Computed values

Crystal  Symmetry  Case  Theory  Electron affinity χ [eV]
Mg3N2  R-3c  (10-11) surface, ending in Mg over N, Mg and N, from the bulk band edges  r²SCAN  2.25